Relaxed structures from a DFT study of an O vacancy near the interface of Hf0.5Zr0.5O2/SiO2 on Si(001)

They can include metastable forms and reference structures, such as a clean host or a free molecule. Learned potentials proposed many of the starting structures, and made any amorphous part.

A periodic cell (H4Hf17O129Si122Zr16, charge -1, net moment 1 μB), relaxed in HSE06:
288
Lattice="10.8885 0 0 0 10.8885 0 1.0861 -0.355 38.0228" pbc="T T T"
O 2.867 2.715 0.144
O 8.339 8.1 0.207
Si 4.037 3.845 0.309
Si 9.47 9.264 0.289
Si 1.609 1.721 0.438
Si 2.021 7.061 0.403
Si 7.216 6.971 0.525
Si 4.124 9.387 0.463
Si 7.515 1.796 0.611
Si 9.186 3.565 0.651
Si 2.842 0.051 1.647
Si 0.257 8.151 1.569
Si 8.494 0.011 1.739
Si 5.68 2.783 1.684
Si 3.038 5.459 1.737
Si 8.32 5.383 1.826
Si 5.653 8.189 1.778
Si 0.12 2.753 1.876
Si 4.285 1.378 3.008
Si 9.803 6.792 3.022
Si 1.545 9.53 3.027
Si 1.577 4.152 3.094
Si 7.054 9.566 3.081
Si 9.802 1.283 3.217
Si 6.937 4.104 3.186
Si 4.358 6.793 3.154
Si 5.649 0.025 4.404
Si 2.946 2.738 4.399
Si 8.367 2.702 4.447
Si 2.931 8.185 4.4
Si 8.428 8.161 4.393
Si 0.233 5.486 4.458
Si 0.276 10.831 4.518
Si 5.661 5.464 4.561
Si 1.629 1.368 5.81
Si 7.005 1.361 5.797
Si 4.272 4.074 5.827
Si 9.751 4.084 5.787
Si 1.591 6.841 5.798
Si 7.082 6.832 5.826
Si 4.305 9.537 5.779
Si 9.76 9.49 5.82
Si 8.387 -0.005 7.118
Si 0.235 2.726 7.136
Si 5.662 2.722 7.148
Si 2.933 5.47 7.142
Si 5.684 8.189 7.144
Si 2.977 0.013 7.169
Si 8.419 5.443 7.171
Si 0.234 8.152 7.175
Si 4.342 1.371 8.535
Si 9.741 1.359 8.48
Si 1.586 4.112 8.494
Si 7.026 4.076 8.504
Si 4.319 6.808 8.498
Si 9.772 6.8 8.546
Si 1.601 9.522 8.508
Si 7.055 9.544 8.507
Si 11.084 -0.024 9.818
Si 8.377 2.704 9.846
Si 2.982 2.783 9.826
Si 5.723 0.014 9.869
Si 5.676 5.443 9.851
Si 11.131 5.438 9.882
Si 2.984 8.178 9.857
Si 8.397 8.176 9.867
Si 1.593 1.374 11.061
Si 9.718 4.078 11.188
Si 1.621 6.817 11.216
Si 7.02 6.813 11.208
Si 4.391 9.521 11.206
Si 7.061 1.352 11.28
Si 4.346 4.102 11.261
Si 9.737 9.534 11.256
Si 3.002 0.084 12.38
Si 11.092 2.645 12.412
Si 8.379 5.467 12.543
Si 5.709 2.729 12.633
Si 3.006 5.514 12.596
Si 5.719 8.163 12.628
Si 11.141 8.174 12.562
Si 8.366 -0.046 12.682
Si 1.561 4.036 13.684
Si 1.71 9.601 13.728
Si 4.311 1.315 13.908
Si 9.822 1.317 13.916
Si 9.761 6.816 13.917
Si 7.06 4.123 13.988
Si 4.302 6.899 14.06
Si 7.046 9.468 14.14
Si 2.654 2.517 15.039
Si 10.965 5.174 15.036
Si 0.604 0.182 15.141
Si 8.761 2.974 15.155
Si 3.332 8.775 15.19
Si 5.135 10.398 15.198
Si 5.92 5.741 15.311
Si 8.281 7.843 15.461
O 1.603 1.393 15.589
O 9.873 4.083 15.66
O 7.102 6.765 15.785
H 0.856 5.792 16.133
O 3.065 3.325 16.397
O 8.181 2.225 16.494
H 5.404 -0.066 16.604
O 11.266 10.262 16.563
O 5.253 5.298 16.737
O 2.565 8.673 16.679
O 8.955 8.102 16.962
Si 1.359 9.378 17.515
Si 2.603 3.382 17.937
Si 7.92 2.676 18.015
O 10.087 5.944 18.016
O 6.469 3.396 18.055
O 1.093 3.998 18.093
Si 5.357 4.564 18.153
Si 9.858 7.536 18.189
O 11.3 8.261 18.207
O 9.24 3.515 18.482
O 2.665 1.91 18.576
O 3.842 4.194 18.628
Si 10.526 4.512 18.639
O 2.028 10.26 18.704
O 7.72 1.401 18.963
O 5.962 5.491 19.344
Si 2.073 0.766 19.526
O 9.14 7.793 19.658
O 11.418 1.223 19.849
O 6.757 10.063 19.995
O 10.715 4.723 20.228
Si 7.6 0.54 20.307
O 9.157 0.239 20.735
O 2.875 0.656 20.917
Si 6.337 5.126 20.875
Si 10.489 1.037 21.125
O 7.797 4.533 21.212
Hf 6.025 8.732 21.236
Si 9.252 8.001 21.261
O 5.216 4.097 21.495
O 6.985 1.285 21.594
O 6.304 6.607 21.554
O 3.22 5.714 21.744
O 10.331 9.036 21.748
O 10.1 2.413 21.945
Zr 9.736 4.476 21.851
O 4.163 8.204 21.928
O 7.852 8.481 22.01
O 9.386 6.591 22.103
O 1.56 7.7 22.174
O 2.711 3.151 22.309
Si 3.837 4.318 22.28
O 11.384 0.416 22.382
Si 3.016 7.163 22.412
O 5.65 10.093 22.604
Hf 2.801 1.078 22.871
O 11.26 4.848 23.208
Zr 0.742 9.225 23.199
Zr 7.577 6.601 23.341
O 2.645 9.928 23.309
Hf 6.512 0.883 23.476
O 4.727 1.785 23.525
O 3.845 4.523 23.93
O 6.445 4.99 23.876
Hf 10.46 1.615 23.993
O 8.406 2.001 24.002
O 8.843 4.891 23.984
O 3.337 7.16 24.076
O 5.879 7.573 24.126
Zr 4.477 9.136 24.091
Hf 1.783 3.843 24.238
O 11.463 7.858 24.723
O 10.721 -0.19 24.777
Zr 10.395 6.065 24.792
O 8.689 7.462 24.813
O 6.037 10.254 24.981
O 3.376 0.499 25.141
Zr 7.488 3.617 25.071
Hf 5.019 5.898 25.058
O 10.988 3.054 25.318
O 6.502 1.752 25.453
O 1.318 5.515 25.557
Zr 4.453 2.201 25.673
O 2.639 3.045 25.963
O 5.549 4.04 26.024
O 3.656 8.828 26.006
Hf 2.136 7.341 26.085
O 6.673 6.29 26.384
O 8.576 9.799 26.512
O 3.735 6.077 26.579
O 9.729 6.028 26.664
Zr 6.767 -0.22 26.805
Hf 8.264 7.608 26.823
Hf 10.489 10.472 26.844
O 1.232 9.149 26.93
Zr 2.97 10.515 26.938
O 1.392 0.807 27.02
O 7.954 3.765 26.975
O 9.879 1.493 27.109
Hf 0.903 2.746 27.25
O 4.685 0.918 27.326
O 6.513 8.837 27.622
Zr 6.467 4.943 27.954
O 1.887 6.922 28.123
O 9.921 7.961 28.084
O 7.219 1.188 28.199
O 10.347 3.954 28.267
O 2.214 3.8 28.411
Hf 8.84 2.531 28.457
O 4.871 3.72 28.564
Zr 3.335 5.506 28.584
O 7.983 6.207 28.613
Hf 9.912 5.897 28.818
O 5.178 6.444 28.917
O 10.565 10.362 28.93
O 2.723 9.729 28.957
Zr 11.672 8.548 29.051
Zr 5.565 1.927 29.255
O 0.865 1.916 29.461
O 7.265 3.488 29.48
Hf 5.758 8.364 29.463
O 5.37 10.493 29.668
O 3.701 1.526 29.938
O 11.026 6.965 30.182
O 9.204 1.878 30.34
Hf 2.329 2.989 30.297
O 2.87 5.121 30.462
O 7.359 8.252 30.466
Hf 3.581 10.385 30.579
Zr 10.847 0.51 30.663
O 9.527 4.668 30.836
O 4.411 8.513 30.975
O 11.738 9.385 30.967
O 5.819 2.517 31.323
Zr 7.892 3.267 31.491
O 1.946 0.877 31.674
O 1.04 3.707 31.753
Si 7.698 8.444 32.031
O 3.49 3.398 32.148
Si 10.561 4.517 32.058
O 7.058 4.963 32.179
Hf 11.144 7.887 32.236
O 2.387 7.233 32.34
O 9.158 7.884 32.28
O 9.862 0.152 32.38
O 7.456 9.99 32.408
Si 4.813 2.614 32.606
Zr 2.498 5.204 32.572
O 7.786 1.739 32.724
O 11.214 5.839 32.699
O 3.189 9.86 32.762
O 6.503 7.627 32.856
Si 8.391 0.283 33.031
O 4.244 1.131 32.965
Hf 4.047 7.981 33.042
Si 2.732 0.495 33.069
O 4.733 5.989 33.055
O 9.769 3.615 33.18
Si 6.379 5.979 33.204
O 5.417 3.321 33.941
O 11.17 8.733 34.023
O 1.917 0.802 34.391
O 2.436 5.258 34.518
O 8.245 0.097 34.647
O 7.193 5.87 34.608
Si 9.988 3.455 34.841
O 3.409 7.668 34.898
O 11.512 2.894 35.179
O 8.793 2.522 35.349
O 9.26 7.478 35.341
O 3.48 2.547 35.416
O 9.631 4.926 35.39
Si 1.956 1.955 35.546
Si 5.105 2.808 35.479
Si 2.449 6.51 35.548
Si 10.747 8.163 35.468
O 6.2 1.591 35.613
Si 8.486 6.078 35.589
Si 7.81 1.267 35.676
O 11.827 7.017 35.819
O 5.434 3.81 36.718
O 10.804 9.238 36.707
O 1.885 1.257 37.001
O 2.883 5.942 37
O 7.868 6.015 37.082
O 8.158 0.817 37.171
H 10.733 3.619 37.33
H 5.859 9.604 37.274
O 4.129 7.904 37.994

A periodic cell (H8Hf34O259Si244Zr32, charge +2), relaxed in HSE06:
577
Lattice="10.8885 10.8885 0 -10.8885 10.8885 0 1.0861 -0.355 38.0228" pbc="T T T"
O -8.033 13.612 0.135
O 2.854 13.613 0.13
O -2.558 8.109 0.197
O -2.56 18.993 0.199
Si -1.426 9.272 0.268
Si -6.86 14.739 0.29
Si 4.023 14.742 0.296
Si -1.433 20.161 0.282
Si 1.597 1.73 0.422
Si 2.012 7.066 0.385
Si -6.778 9.391 0.44
Si 4.115 9.395 0.436
Si 1.594 12.617 0.408
Si 2.005 17.954 0.403
Si -3.68 6.977 0.506
Si -3.684 17.861 0.503
Si -1.71 3.573 0.628
Si -3.384 12.689 0.585
Si 7.503 12.69 0.596
Si -1.711 14.464 0.62
Si 0.247 8.156 1.552
Si -8.057 10.946 1.629
Si 2.831 10.948 1.622
Si 0.242 19.048 1.564
Si 3.027 5.462 1.72
Si -2.408 10.906 1.719
Si 8.477 10.906 1.731
Si -5.218 13.672 1.666
Si 5.667 13.676 1.67
Si 3.026 16.35 1.731
Si -2.573 5.389 1.808
Si -5.247 8.194 1.757
Si 5.641 8.194 1.756
Si -2.575 16.276 1.806
Si 0.106 2.763 1.86
Si 0.106 13.651 1.85
Si -1.094 6.797 3
Si -9.355 9.54 3.011
Si 1.535 9.539 3.002
Si -6.614 12.269 2.986
Si 4.272 12.269 2.986
Si -1.099 17.683 3.006
Si 1.565 4.159 3.073
Si -6.539 6.799 3.134
Si 4.347 6.798 3.13
Si -3.849 9.571 3.056
Si 7.036 9.569 3.061
Si 1.561 15.042 3.075
Si -1.098 1.292 3.199
Si -3.96 4.111 3.165
Si -1.098 12.181 3.19
Si -3.96 14.997 3.163
Si -2.534 2.71 4.44
Si 0.22 5.49 4.444
Si -7.969 8.191 4.391
Si -2.474 8.165 4.376
Si 2.918 8.191 4.387
Si -5.252 10.917 4.389
Si 5.633 10.918 4.391
Si -7.954 13.63 4.384
Si -2.532 13.596 4.436
Si 2.933 13.629 4.386
Si 0.218 16.376 4.446
Si -2.477 19.053 4.382
Si -5.237 5.468 4.545
Si -10.626 10.84 4.506
Si 0.263 10.838 4.498
Si -5.24 16.356 4.542
Si -1.148 4.092 5.776
Si 4.26 4.08 5.808
Si -3.821 6.835 5.809
Si 1.577 6.845 5.782
Si -6.594 9.543 5.765
Si -1.141 9.496 5.798
Si 4.292 9.542 5.765
Si -9.273 12.262 5.795
Si -3.896 12.251 5.781
Si 1.613 12.258 5.793
Si 6.99 12.252 5.784
Si -1.149 14.977 5.775
Si 4.261 14.967 5.809
Si -3.824 17.722 5.811
Si 1.578 17.731 5.783
Si -1.143 20.385 5.803
Si 0.223 2.731 7.136
Si 2.919 5.473 7.139
Si -5.216 8.191 7.141
Si 5.67 8.191 7.142
Si -2.515 10.885 7.115
Si 8.372 10.888 7.119
Si -5.24 13.615 7.142
Si 0.223 13.615 7.135
Si 5.647 13.615 7.147
Si 2.923 16.361 7.139
Si -2.485 5.449 7.17
Si 0.218 8.158 7.168
Si -7.925 10.906 7.164
Si 2.96 10.904 7.165
Si -2.486 16.334 7.168
Si 0.219 19.045 7.17
Si -1.161 1.363 8.479
Si -3.878 4.081 8.501
Si 1.572 4.116 8.494
Si -6.58 6.81 8.495
Si -1.131 6.806 8.541
Si 4.306 6.807 8.495
Si -9.303 9.527 8.501
Si -3.847 9.544 8.504
Si 1.584 9.524 8.504
Si 7.039 9.546 8.505
Si -1.16 12.246 8.476
Si -6.559 12.263 8.528
Si 4.327 12.26 8.53
Si -3.877 14.966 8.499
Si 1.577 15 8.49
Si -1.13 17.691 8.54
Si 2.968 2.784 9.836
Si 0.182 10.865 9.831
Si 11.071 10.867 9.829
Si 2.968 13.67 9.841
Si -5.225 5.447 9.866
Si 0.224 5.444 9.893
Si 5.662 5.443 9.863
Si -7.92 8.182 9.864
Si -2.506 8.177 9.883
Si 2.966 8.177 9.866
Si 8.38 8.175 9.879
Si -5.178 10.906 9.874
Si 5.708 10.906 9.88
Si -2.528 13.59 9.855
Si 8.361 13.598 9.86
Si 0.232 16.327 9.885
Si 1.578 1.378 11.069
Si 1.58 12.259 11.073
Si -1.193 4.09 11.202
Si -3.884 6.818 11.225
Si 1.602 6.818 11.23
Si 7.006 6.81 11.219
Si -6.513 9.53 11.209
Si 4.376 9.518 11.21
Si -1.18 14.964 11.186
Si 1.604 17.708 11.221
Si 4.332 4.101 11.272
Si -1.166 9.536 11.272
Si 9.721 9.534 11.264
Si -3.843 12.238 11.291
Si 7.044 12.245 11.292
Si 4.332 14.992 11.273
Si 0.188 2.653 12.424
Si -7.903 10.977 12.401
Si 2.989 10.967 12.402
Si 0.188 13.532 12.429
Si -2.534 5.475 12.587
Si 2.984 5.509 12.614
Si -5.184 8.176 12.649
Si 0.237 8.174 12.589
Si -2.519 16.346 12.56
Si 2.987 16.406 12.61
Si 0.235 19.058 12.579
Si 5.704 8.159 12.651
Si -2.538 10.845 12.709
Si 8.349 10.844 12.698
Si -5.196 13.609 12.655
Si 5.698 13.624 12.661
Si 1.54 4.038 13.703
Si -9.202 9.603 13.736
Si 1.543 14.929 13.691
Si 1.699 9.595 13.751
Si -6.597 12.205 13.935
Si -1.074 12.2 13.938
Si 4.305 12.198 13.921
Si 9.806 12.21 13.918
Si -1.138 17.694 13.932
Si -3.86 4.132 14.035
Si -1.141 6.827 13.953
Si -3.831 14.992 13.997
Si -6.61 6.912 14.067
Si 4.285 6.885 14.077
Si -3.862 9.479 14.17
Si 7.032 9.468 14.157
Si 2.645 13.41 15.038
Si 2.624 2.517 15.068
Si 0.063 5.178 15.068
Si 0.063 16.054 15.066
Si 0.578 0.182 15.151
Si -2.139 2.973 15.172
Si -7.59 8.773 15.207
Si 3.323 8.763 15.21
Si -5.778 10.403 15.233
Si 5.127 10.399 15.226
Si 0.605 11.074 15.168
Si -2.136 13.847 15.192
Si 5.91 5.711 15.314
Si -5.002 5.774 15.352
Si 8.257 7.824 15.472
Si -2.62 7.857 15.508
O 1.578 1.387 15.617
O 1.594 12.295 15.61
O -1.029 4.084 15.68
O -1.026 14.962 15.69
O -3.795 6.772 15.812
O 7.074 6.751 15.787
H 0.844 5.789 16.167
H 0.847 16.673 16.158
O 3.03 3.351 16.408
O 3.067 14.25 16.374
O -2.708 13.093 16.531
O 8.194 13.091 16.506
O 0.32 21.12 16.546
O 0.38 10.266 16.589
H -5.511 10.827 16.639
H 5.394 10.823 16.631
O 5.27 5.218 16.731
O 2.554 8.654 16.696
O 2.511 19.535 16.678
O 5.182 16.302 16.785
O -1.959 8.117 17.015
O -1.963 18.947 16.975
Si 1.35 9.359 17.529
Si 1.299 20.241 17.506
Si 2.613 14.264 17.914
O 6.475 14.386 17.944
Si 2.589 3.394 17.955
Si 7.889 13.601 18
O -0.804 16.789 18.04
O 1.082 4.016 18.129
O -0.836 5.953 18.054
Si -2.962 13.517 18.061
O -4.422 14.22 18.12
O 1.091 14.833 18.108
Si -1.048 7.546 18.237
O 0.4 8.258 18.233
Si -5.52 15.408 18.163
Si 5.329 15.497 18.16
Si -1.063 18.379 18.199
O 0.364 19.128 18.22
O -1.666 3.511 18.5
O 2.736 12.765 18.497
O -1.64 14.357 18.531
O 3.849 4.18 18.647
O -8.238 12.793 18.552
O 3.826 15.076 18.637
Si -0.384 4.517 18.662
O 2.029 10.236 18.724
O -8.927 10.257 18.674
Si -0.358 15.361 18.659
O -3.136 12.237 19.014
O 7.56 12.368 18.965
O 6.009 5.483 19.311
O -4.977 5.461 19.412
Si -8.836 11.645 19.488
Si 2.182 11.644 19.482
O -1.731 7.828 19.724
O -1.813 18.606 19.659
O 0.556 1.265 19.896
O 6.719 10.065 19.936
O 0.706 12.191 19.944
O -4.028 10.007 20.088
O -0.212 4.727 20.252
Si 7.569 11.425 20.251
O -0.146 15.573 20.253
Si -3.177 11.375 20.361
O 9.145 11.118 20.542
O -1.575 11.175 20.745
O -7.961 11.46 20.831
O 3.09 11.513 20.824
Si -4.505 16.014 20.841
Si -4.613 5.098 20.941
Si -0.467 1.023 21.093
Hf 6.037 8.73 21.183
Si -0.265 11.988 21.176
O -3.047 15.434 21.229
Si -1.656 18.869 21.247
O -3.157 4.5 21.284
Si -1.656 8.017 21.329
Hf -4.901 8.723 21.308
O 6.344 6.609 21.52
O -5.625 15.001 21.463
O -4.612 6.591 21.6
O 7.047 12.099 21.617
O 5.128 14.952 21.553
O 3.221 5.714 21.659
O -3.773 12.076 21.681
O -0.531 19.864 21.666
O -0.848 2.392 21.946
Zr -1.19 4.451 21.863
O -6.759 8.108 21.933
O 4.195 8.163 21.884
O -0.605 9.077 21.865
Zr -1.115 15.396 21.884
O 3.082 16.478 21.922
O 7.846 8.501 22.003
O -0.742 13.316 22.037
O 2.793 3.123 22.132
O -1.517 6.591 22.139
O 1.574 7.726 22.122
O -3.07 8.476 22.087
O -1.505 17.48 22.142
Si 3.848 4.318 22.187
O 1.532 18.555 22.231
O 0.26 0.307 22.364
Si 3.019 7.146 22.351
Si 3.781 15.101 22.4
O 0.656 11.424 22.481
Si 2.979 18.001 22.473
O 5.583 10.104 22.56
O -5.443 10.162 22.591
O 2.631 13.9 22.56
Hf -7.849 11.937 22.731
Hf 3.102 11.818 22.756
O 0.367 4.794 23.199
Zr 0.779 9.206 23.223
Zr 0.712 20.136 23.169
O 2.727 9.894 23.265
O -8.267 9.95 23.291
O 0.374 15.783 23.303
Zr -3.335 17.443 23.316
Zr -3.325 6.593 23.372
O 4.849 12.67 23.449
Hf -4.384 11.705 23.529
Hf 6.599 11.708 23.5
O -6.091 12.733 23.536
O 1.582 1.852 23.81
O -4.465 15.844 23.843
O 3.811 4.529 23.852
O -4.461 4.987 23.92
Hf -0.456 1.554 23.999
O -2.058 4.86 23.998
O 3.343 7.132 24.021
Zr 4.542 9.03 24.042
Hf -0.62 12.396 24.004
O 8.399 12.819 24.043
O 3.878 15.325 24.046
O -2.062 15.753 24.018
O 5.89 7.516 24.119
O -5.033 7.586 24.137
O -2.533 12.821 24.053
O 3.308 18.026 24.139
Hf 1.81 3.847 24.24
Zr -6.465 9.168 24.176
Hf 1.816 14.979 24.47
O 0.591 7.818 24.686
O -0.257 10.604 24.748
Zr -0.5 6.018 24.799
O -2.194 7.426 24.843
O 10.614 10.63 24.787
Zr -0.572 17.057 24.783
O -2.25 18.368 24.799
O 0.578 18.772 24.751
O -4.729 10.162 24.943
Hf 4.989 5.845 25.03
O 6.026 10.222 24.963
O 3.202 11.604 25.015
O 0.36 13.674 25.084
Zr -3.469 14.499 25.087
Zr 7.485 14.486 25.094
Hf 5.048 16.818 25.125
O -7.254 11.208 25.167
O 0.07 3.085 25.319
O 1.368 5.501 25.506
O -4.396 12.586 25.509
O 6.473 12.63 25.455
Zr 4.451 13.134 25.626
Zr -6.439 13.045 25.733
O 1.234 16.428 25.67
O 3.608 8.888 25.904
O 2.664 3.042 25.974
O -5.378 14.892 25.981
Hf 2.138 7.341 26.066
O -7.217 8.781 26.099
O 2.641 14.005 26.07
O 5.564 14.929 26.073
Hf 2.125 18.271 26.139
O 6.667 6.24 26.359
O -4.226 6.3 26.415
O -2.324 9.782 26.544
O 8.526 9.801 26.549
O 3.752 6.113 26.562
O -1.2 16.926 26.644
O 3.684 16.92 26.584
O -1.109 6.02 26.679
Hf 8.22 7.61 26.834
Zr -4.127 10.643 26.817
Zr 6.707 10.656 26.831
O 1.406 0.791 26.93
Hf -2.614 7.597 26.85
O 1.205 9.141 26.886
Hf 10.457 10.447 26.852
Hf -0.423 10.457 26.853
Zr 2.94 10.545 26.869
O -2.921 3.764 26.977
Zr -7.922 10.492 27.003
O 1.354 11.674 26.997
O -1.024 12.409 27.01
O -2.958 14.651 26.96
O 1.232 20.04 26.96
O 9.886 12.364 27.111
Hf 0.893 2.731 27.237
O 4.635 11.786 27.227
O -6.221 11.813 27.398
Hf 0.932 13.601 27.359
O -4.392 8.823 27.631
O 6.458 8.799 27.59
Zr -4.431 15.839 27.974
Zr 6.477 15.818 27.988
O 1.887 6.925 28.093
O -0.966 7.966 28.093
O -0.977 18.848 28.065
O -3.66 12.052 28.208
O 7.193 12.084 28.185
O -0.55 14.834 28.204
O 1.906 17.838 28.163
O -0.542 3.933 28.271
O 2.202 3.798 28.396
Hf -2.067 13.397 28.429
Hf 8.846 13.405 28.463
O -6.016 14.601 28.545
O 2.204 14.719 28.461
Zr 3.324 5.494 28.576
O -2.885 6.198 28.61
O 4.871 14.611 28.602
Zr 3.348 16.415 28.623
O -2.921 17.11 28.611
Hf -0.958 5.88 28.836
Hf -0.99 16.784 28.814
O -5.697 6.442 28.921
O 5.177 6.427 28.91
O 2.718 9.766 28.867
O -0.332 10.378 28.915
O 10.557 10.36 28.934
Zr 0.79 8.545 29.027
O -8.173 9.746 28.988
Zr 0.764 19.439 29.077
Zr -5.324 12.804 29.268
Zr 5.574 12.83 29.288
O 0.876 1.892 29.431
O 0.904 12.801 29.398
Hf -5.13 8.369 29.484
Hf 5.743 8.356 29.458
O -3.611 14.375 29.462
O 7.277 14.375 29.482
O 5.353 10.487 29.611
O -5.507 10.498 29.692
O 3.709 12.416 29.927
O -7.185 12.42 29.954
O 0.167 6.968 30.168
O 0.112 17.846 30.173
Hf 2.318 2.986 30.288
O -1.646 12.777 30.304
O 9.211 12.768 30.34
Hf 2.351 13.887 30.327
O 2.866 5.126 30.44
O 7.352 8.271 30.448
O -3.518 8.239 30.457
Hf 3.553 10.38 30.528
O 2.889 16.013 30.491
Hf -7.292 10.395 30.61
Zr -0.033 11.404 30.655
Zr 10.848 11.397 30.674
O -1.354 4.686 30.822
O -1.353 15.563 30.797
O 4.374 8.516 30.93
O 0.89 9.399 30.931
O -6.484 8.512 30.983
O 0.824 20.267 30.98
O -5.066 13.417 31.316
O 5.822 13.41 31.324
Zr -2.992 14.167 31.486
Zr 7.906 14.165 31.508
O 1.948 11.792 31.644
O 1.934 0.875 31.671
O 1.036 3.712 31.739
O 1.03 14.588 31.74
Si -3.178 8.433 32.024
Si 7.688 8.453 32.018
Si -0.333 15.41 32.034
O 3.487 3.405 32.128
Si -0.324 4.531 32.05
O -3.842 4.964 32.167
Hf 0.274 7.898 32.224
O 3.491 14.286 32.16
O -3.834 15.86 32.157
O 2.39 7.24 32.326
O -1.712 7.882 32.258
O -1.022 11.026 32.347
O -1.747 18.768 32.275
Hf 0.239 18.775 32.256
O -3.425 9.98 32.392
O 7.447 9.998 32.396
O 9.854 11.042 32.38
O 2.377 18.125 32.355
Zr 2.507 5.211 32.566
Si -6.083 13.508 32.592
Si 4.818 13.504 32.613
Zr 2.495 16.098 32.594
O 0.333 5.851 32.689
O 3.179 9.87 32.718
O -3.089 12.618 32.682
O 7.783 12.632 32.72
O 0.32 16.724 32.689
O -4.378 7.623 32.846
O 6.479 7.636 32.827
O -7.708 9.864 32.766
O -6.655 12.021 32.937
O 4.722 5.993 33.03
Hf 4.044 7.995 33.033
Si -2.493 11.163 33.01
Si 8.383 11.173 33.03
Si 2.736 11.394 33.044
O 4.251 12.02 32.957
Hf -6.852 7.984 33.061
Si -8.168 11.388 33.07
O -1.144 14.511 33.144
O 4.726 16.884 33.062
O -1.132 3.628 33.16
Si -4.514 5.979 33.199
Si 6.368 5.985 33.183
O -5.477 14.214 33.925
O 5.424 14.219 33.939
O 0.283 8.745 34.006
O 0.267 19.633 34.025
O 1.906 0.806 34.388
O 1.912 11.702 34.358
O 2.435 5.264 34.505
O 2.421 16.15 34.531
O -3.696 5.866 34.597
O 7.181 5.884 34.585
O -2.638 10.992 34.624
O 8.23 10.985 34.642
Si -0.909 3.46 34.829
Si -0.915 14.351 34.813
O 3.408 7.674 34.879
O 3.396 18.558 34.91
O 0.61 13.789 35.143
O 0.616 2.903 35.159
O -1.631 7.484 35.321
O -2.11 13.419 35.321
O 8.786 13.412 35.333
O -1.644 18.377 35.332
O 3.474 2.55 35.4
O -1.259 4.931 35.376
Si -0.146 8.172 35.45
O 3.472 13.446 35.396
O -1.269 15.824 35.355
Si 1.946 1.966 35.536
Si 2.445 6.517 35.534
Si 1.946 12.854 35.517
Si -5.79 13.697 35.463
Si 5.097 13.703 35.475
Si -0.159 19.063 35.47
Si -2.404 6.083 35.574
O -4.696 12.478 35.588
O 6.19 12.486 35.611
Si -2.415 16.974 35.568
Si 2.431 17.404 35.56
Si -3.085 12.159 35.652
Si 7.8 12.16 35.667
O 0.937 7.028 35.8
O 0.921 17.915 35.819
O -0.092 9.246 36.69
O -5.459 14.697 36.702
O 5.422 14.71 36.71
O -0.099 20.14 36.704
O 1.872 1.27 36.99
O 2.877 5.947 36.983
O 1.873 12.156 36.972
O 2.857 16.829 37.008
O -3.024 6.02 37.066
O -2.738 11.711 37.147
O -3.029 16.902 37.062
H -5.048 9.605 37.248
H 5.85 9.61 37.248
O 8.15 11.71 37.16
H -0.159 3.63 37.311
H -0.163 14.526 37.303
O -6.777 7.906 37.988
O 4.117 7.911 37.978
